First-principles data

DD-PBE0 on HSE06 geometries gives a defect pair of silicon substituting for aluminum and a vacant nitrogen site in AlN (charge +1, spin 1/2, about Cs symmetry, nucleus: Al with 3 N at 1.87 to 1.89 Å, 3.2 Å from the atom with the most spin) (remark: the isotropic part lacks core polarization) a ²⁷Al isotropic hyperfine coupling constant of 62.8 MHz and a ²⁷Al anisotropic hyperfine constant b (A∥ = a + 2b) of 7.52 MHz.